[r2SCAN] BaB6 (Pm-3m) (remark: doubtful: the gap is so narrow that the bands may be crossed or inverted): calculated band gap = 0.02 eV